First-principles data

At the r2SCAN level, WCrRe2B2 [Fmm2, #42] shows a magnetic moment of 0.22 μB per atom.
At the r2SCAN level, Lu2HgTiO6 [R3, #146] shows a volume of 13.3 Å³ per atom.
At the r2SCAN level, MgNi3GeSe2 [R-3m, #166] shows a volume of 15.9 Å³ per atom.
Experimentally, TiCl3 (hexagonal) has a density of 2.64 g/cm³ (298 K). At the r²SCAN+U+rVV10 level, β-TiCl3 [P63/mcm, #193] shows a density of 2.62 g/cm³ and an energy above competing phases of 32 meV/atom.